First-principles data

CaGa4O7 (C2/c), [010] axis strained uniaxially by +0.5% by DD-r2SCANH -> computed bandgap energy 5.91 eV
Ag3PO4 (P-43n), -1.6% uniaxial strain along [001] by HSE06 hybrid DFT -> computed bandgap energy 1.79 eV